First-principles data

With PET-OMAD-S (machine-learned potential), we obtain for CsCa4As3 (space group P4/mmm) a C11 of 55.00 GPa, a C12 of 12.84 GPa, a C13 of 10.34 GPa, a C33 of 35.48 GPa and a C44 of 0.11 GPa.

With DFT-LDA, we obtain for B2AsSb (space group R3m, No. 160) (-1.5% uniaxial strain along [1-100]) a calculated energy band gap of 0.42 eV.

Calculations on B19 MoIr (space group Pmma) (-1% biaxial strain in the (001) plane) with r2SCAN meta-GGA yield a frequency of the lowest Γ-point optical mode (negative values denote imaginary frequencies) of 107.2 cm-1.

Calculations on NbTiSe4 (space group P2/m, No. 10) (+2% biaxial strain in the (001) plane) with optB88-vdW (remark: without LO-TO splitting) yield a maximum zone-center phonon frequency (no LO-TO splitting) of 284 cm-1.

With HSE06 hybrid DFT, we obtain for KNaTeBr4Cl2 (space group C2) a cell volume per atom of 36.0 Å³ per atom.

Calculations on SnCN2 (space group P63/mmc) with HSE06 hybrid DFT (remark: doubtful) yield a calculated energy band gap of 0.45 eV.

Calculations on IrCo5 (space group C2/m, No. 12) with LDA (VWN) yield a DOS within ~0.2 eV of E_F of 1.409 states/eV per atom, a spin polarisation of the electronic states near the Fermi level of -31.91 % and a largest single-site spin moment (m_max) of 1.579 μB.

With B3PW91, we obtain for TlCdN3O6 (space group R3, No. 146) a calculated energy band gap of 4.12 eV.